Within PBE+D3, a neutral Sb interstitial in Bi5SbSeTe5 in P3m1 (36-atom cell, from the pure elements) (remark: doubtful: it includes the strain energy of another functional's geometry) is found to have a formation energy of 2.31 eV. A neutral Te-on-W antisite (site 2 of 3) in W3MoSe5Te3 in P3m1 (36-atom cell, from the pure elements) was studied in DFT-LDA (remark: doubtful: it includes the strain energy of another functional's geometry), where its formation energy equals 3.13 eV.